At the DFT-HSE06 level, Ga-site Zn neighboring Ga-site Cd (Zn_Ga–Cd_Ga) in wurtzite gallium nitride (charge -1, spin 1/2, about C1 symmetry, nucleus: Ga with 4 N at 1.92 to 1.96 Å, 3.54 Å from the atom with the most spin) (remark: the isotropic part lacks core polarization) shows a principal ⁶⁹Ga hyperfine value (smallest in size) of -20.0 MHz, a principal ⁶⁹Ga hyperfine value (middle in size) of -21.2 MHz and a principal ⁶⁹Ga hyperfine value (largest in size) of -21.4 MHz.